Calculations on Sn2Ge2SSe3 (Pm) (+3% equibiaxial strain in (001)) with HSE06@PBE yield a calculated direct band gap of 1.637 eV.
With PET-MAD-S 1.6 (machine-learned potential), we obtain for TaWAl6 (C2/m) a volume of 15 Å^3/atom.
Calculations on indium(II) telluride (Pm-3m) with PBE+D3 yield a relative energy (rocksalt phase = 0) of 262.4 meV/atom.
When unstrained NaFeO2 (β, Pna21) is measured, the ordered moment is 4.2 μB (for Fe, 290 K). Calculations on sodium ferrite (C2/m) (ε_biax = +2% in the (001) plane, all other strains zero) with PBEsol yield a largest on-site spin moment of 3.672 μB, a total energy per atom referenced to zero strain of 7.683 meV/atom and a mean in-plane stress (negative in compression) of 5.974 GPa.
Calculations on La2Y2Al2O9 (P3m1) with MACE-MPA-0 (machine-learned potential) yield a volume of 13 Å^3/atom.
With r2SCAN+D3(BJ), we obtain for Bi5SbSe2Te7 (P3m1) (-0.5% biaxial strain in the (0001) plane) a total energy per atom referenced to zero strain of 0.379 meV/atom and a mean in-plane stress (negative in compression) of -0.371 GPa.
Calculations on In4Ga3AlN8 (Pm) ([001], [010] shear strain component = +4.5%) with PBE yield a me* of 0.07 mₑ.
With PBE, we obtain for Ruddlesden-Popper dibarium stannate (I4/mmm) a calculated direct band gap of 2.359 eV.